Computed values

Fe$_{3}$Co$_{2}$Ni (space group Cmmm)
functional: PET-OMat-S (machine-learned potential)
energy of formation: -0.01 eV/atom

cubic SrRuO$_{3}$
functional: rSCAN
density of states within about 0.2 eV of the Fermi level: 0.227 states/eV per atom
spin polarisation near the Fermi level: -61.56 %
largest spin moment on one atom: 1.486 μB
measured: SrRuO3 (perovskite, Pnma): ordered moment 1.4 μB (for Ru, neutron diffraction)

BaCu$_{2}$Se$_{2}$ (space group I4/mmm)
functional: LDA
shear modulus (Hill average): 30.03 GPa
Young's modulus (Hill average): 79.34 GPa
elastic constant C11: 130.7 GPa
elastic constant C12: 34.07 GPa
elastic constant C13: 55.19 GPa

Ni$_{2}$Cu$_{3}$ (space group C2/m), biaxially strained by +1.5% in the (100) plane
functional: PBE
remark: doubtful
density of states within about 0.2 eV of the Fermi level: 0.730 states/eV per atom

Fe7P6As (space group Cmc21)
functional: PBE
volume: 11.8 Å³/atom

ordered Sc$_{0.5}$Al$_{0.5}$N (space group P4/mmm)
functional: r2SCAN
calculated smallest direct gap: 1.136 eV

TiTa$_{6}$ (space group R$\bar{3}$), biaxially strained by +1.5% in the (0001) plane
functional: PBEsol
density of states within about 0.2 eV of the Fermi level: 1.490 states/eV per atom
mean in-plane stress, positive in tension: 3.569 GPa

cubic BaZrO$_{3}$ (space group Pm$\bar{3}$m), biaxially strained by -1.5% in the (001) plane
functional: rigid-ion Morse (force field)
energy relative to the unstrained cell: 9.318 meV/atom
mean in-plane stress, positive in tension: -7.006 GPa

Ga$_{3}$PAsSb (space group Imm2)
functional: HSE06
calculated band gap: 1.26 eV

ordered Sn$_{0.2}$Si$_{0.8}$C (space group R3m)
functional: PET-OMat-S (machine-learned potential)
lowest optical phonon at the zone centre (negative if imaginary): 107.1 cm⁻¹

Mo$_{2}$CrN$_{3}$ (space group P$\bar{6}$m2)
functional: PBEsol
calculated band gap: 0.00 eV

ZnSnO$_{3}$ (space group C2/m), uniaxially strained by +4.5% along [001]
functional: PBE
longest distance from O to its first shell of neighbours: 2.231 Å
mean transverse strain: -1.322 %